{"formula": "Al1 As2 Ga4 Sb3", "sg": "Imm2", "xc": "MACE-MPA-0 (machine-learned potential)", "bulk modulus [GPa]": 51}
{"formula": "barium zirconium tin oxide Ba3Zr2SnO9", "sg": "Cmmm", "xc": "SevenNet-0 (machine-learned potential)", "bulk modulus [GPa]": 148}
{"formula": "Na6 O5 S1", "sg": "P3", "xc": "PBEsol", "bulk modulus [GPa]": 44}
{"formula": "Al4 As2 Ga1 P3", "sg": "R3m", "xc": "PET-OMAD-S (machine-learned potential)", "bulk modulus [GPa]": 76}